First-principles data

HSE06 predicts that Y3Pd(PO4)4 (P1, #1) has a theoretical band gap of 2.62 eV.